| formula | symmetry | case | theory | remark | ΔEf [eV atom⁻¹] |
|---|---|---|---|---|---|
| MoTiC | #156 | - | GGA-PBEsol | - | -0.5 |
| TaNb2Se6 | C2/m | - | vdW-DF-cx | doubtful: it includes the strain energy of another functional's geometry | -0.8 |
| Sc3SbAs2Se3Te6 | - | ultrathin sheet | WC | - | -0.7 |
| TiHfSr2O6 | #99 | - | r²SCAN | doubtful: it includes the strain energy of another functional's geometry | -3.6 |
| SnZnMgO4 | #74 | - | SevenNet-l3i5 (machine-learned potential) | - | -1.8 |
| TiK2F6 | #164 | - | GGA-PBEsol | - | -3.3 |
| GaAl3Lu4O12 | #146 | - | PBE+D3(BJ) | doubtful: it includes the strain energy of another functional's geometry | -3.0 |
| BiSbTeSe2 | - | ultrathin sheet | GGA-PBE | - | -0.2 |